First-principles data

Crystal  Space group  Case  Functional  Remark  Result
hibonite (CaAl$_{12}$O$_{19}$)  -  n-type carriers  HSE06 + spin-orbit coupling  -  S (900 K, doping 1e+18 cm⁻³) -526 μV/K; S (900 K, doping 1e+19 cm⁻³) -329 μV/K; S (900 K, doping 1e+20 cm⁻³) -148 μV/K
half-Heusler TaFeSb  -  p-type conduction  HSE06 + spin-orbit coupling  -  S (900 K, doping 1e+18 cm⁻³) 808 μV/K; S (900 K, doping 1e+19 cm⁻³) 611 μV/K; S (900 K, doping 1e+20 cm⁻³) 413 μV/K; S (900 K, doping 1e+21 cm⁻³) 223 μV/K
Nb3TeCl7  P-3m1  holes  r²SCAN + spin-orbit coupling  The undoped crystal's own electrons and holes change the coefficient by 10 μV/K or more up to 10¹⁸ per cm³ at 600 K and up to 10²⁰ at 900 K, and the second set's often at heavier doping and lower temperature too. Those values, of which some even have their sign reversed, hang on the gap, and on giving electrons and holes the same relaxation time. r2SCAN usually makes a gap too narrow. HSE06 gives these bands a gap of 1.57 eV; The holes are so heavy that they may hop rather than move in bands, which the calculation assumes  S (900 K, doping 1e+18 cm⁻³) -142 μV/K; S (900 K, doping 1e+19 cm⁻³) 105 μV/K
CaSb$_{4}$Te$_{7}$  P$\bar{3}$m1  p-type conduction  HSE06 + spin-orbit coupling  -  S (900 K, doping 1e+18 cm⁻³) 13 μV/K
Y2BeO4  Pnma  electrons  r²SCAN + spin-orbit coupling  -  S (900 K, doping 1e+21 cm⁻³) -64 μV/K
ZrTi$_{2}$N$_{4}$  Cmcm  n-type carriers  r²SCAN + spin-orbit coupling  The undoped crystal's own electrons and holes change the coefficient by 10 μV/K or more up to 10²⁰ per cm³ at 300 K, up to 10²¹ at 600 K and up to 10²¹ at 900 K, and the second set's often at heavier doping and lower temperature too. Those values, of which some even have their sign reversed, hang on the overlap, and on giving electrons and holes the same relaxation time. r2SCAN can close a real gap. HSE06 gives these bands no gap  S (900 K, doping 1e+18 cm⁻³) 5 μV/K
Ti$_{2}$FePtSb$_{2}$  I$\bar{4}$2d  n-type carriers  HSE06 + spin-orbit coupling  -  S (900 K, doping 1e+18 cm⁻³) -834 μV/K; S (900 K, doping 1e+19 cm⁻³) -646 μV/K; S (900 K, doping 1e+20 cm⁻³) -448 μV/K; S (900 K, doping 1e+21 cm⁻³) -253 μV/K
CdS  R3m  electrons  HSE06 + spin-orbit coupling  -  S (900 K, doping 1e+18 cm⁻³) -417 μV/K